DFT results

[r2SCAN] NaMn3V4O12 [Im-3]: largest atomic moment = 3.50 μB, magnetisation = 1.07 T, size of the spin polarisation at Fermi level = 100 %, lead of parallel spins over the best other order = 25 meV per magnetic atom
[r2SCAN] CsNiF4 [Pbam] (remark: the magnetic order is undecided): largest atomic moment = 0.92 μB, magnetisation = 0.13 T, lead of parallel spins over the best other order = 0.0 meV per magnetic atom
[PBE] Mn₃Zn₂O₈ [C2/m]: largest atomic moment = 2.44 μB, magnetisation = 0.00 T, lead of parallel spins over the best other order = -20 meV per magnetic atom
[PBE] Ni₂NaSbO₆ [R3]: largest atomic moment = 1.30 μB, magnetisation = 0.00 T, lead of parallel spins over the best other order = -18.5 meV per magnetic atom
[PBE] U₃BC₃ [P4/nmm]: largest atomic moment = 0.59 μB, magnetisation = 0.20 T, size of the spin polarisation at Fermi level = 15 %, lead of parallel spins over the best other order = 1 meV per magnetic atom
[r2SCAN+U] Fe₅Li₄Rb₁₀O₂₀ [Cmc2₁] (remark: the magnetic order is undecided): largest atomic moment = 2.33 μB, magnetisation = 0.25 T
[PBEsol] NpPt15Al4 [P4/mmm] (remark: the magnetic order is undecided): largest atomic moment = 2.65 μB, magnetisation = 0.00 T, size of the spin polarisation at Fermi level = 0.0 %, lead of parallel spins over the best other order = -1 meV per magnetic atom
[PBE] NbNiF₆ [R3̄]: largest atomic moment = 1.32 μB, magnetisation = 0.10 T, size of the spin polarisation at Fermi level = 100 %, lead of parallel spins over the best other order = 35 meV per magnetic atom